- orthorhombic NbTa2W5 (space group Pmm2): MS-B86bl calculated band gap 0.00 eV
- Pt3Cd (space group Pm-3m), +1.6% biaxial strain in the (001) plane: hybrid DFT (HSE06) minimum optical phonon frequency ω_min at the Γ point (imaginary modes negative) 103.8 cm⁻¹
- Mn2FeGe (space group F-43m): PET-OMat-S (machine-learned potential) bulk modulus B_0 213 GPa
- hexagonal AlAsC2Ti4 (space group P-6m2): HISS+SOC N(E) within ~0.2 eV of E_F 0.402 states/eV per atom